Task: estimate the SOGGA result for WAg5 (R32, #155).
Answer: bulk modulus 159 GPa

Q: What does MACE-MPA-0 (machine-learned potential) give for SrMg2Zr2O7 (Imm2, #44)?
A: The bulk modulus is 118 GPa.

Task: estimate the GGA-PBEsol result for Sn2HfSiO8 (Cmmm, #65).
Answer: bulk modulus 219 GPa

Task: estimate the GGA-PBEsol result for Y2LiSb4 (P-4m2, #115).
Answer: bulk modulus 60 GPa

Q: What does r²SCAN+rVV10 give for Hf5S2Se6Te2 (P3m1, #156)?
A: The bulk modulus is 33 GPa.

Q: What does GGA-PBEsol give for B2CTe (I-42d, #122)?
A: The bulk modulus is 174 GPa.

Task: estimate the rVV10 result for NbW3S8 (R-3m, #166).
Answer: bulk modulus 49 GPa

Task: estimate the PET-OMat-S (machine-learned potential) result for HfTiCSb (P-6m2).
Answer: bulk modulus 135 GPa